DFT results

## RbTaOI3Br in P1
r2SCAN+D3(BJ) results
volume: 32.4 Å³/atom